DFT results

Task: estimate the rev-vdW-DF2 result for the reaction IrCl(CO)3* → IrCl(CO)2* + CO* on Al/Ir-terminated IrAl(110) precovered with 15.6 Ir per nm² (1.02 nm² cell) (remark: the barrier may be far too high, as the path may not begin at the reactant's lowest pose).
Answer: TS Ir···C distance (bond cleavage) 2.50 Å, magnitude of the imaginary frequency at the transition state in the rigid-slab approximation 115 cm⁻¹, net adsorbate charge at the transition state from Bader analysis -0.37 e and ZPE(TS) − ZPE(reactant state) -0.02 eV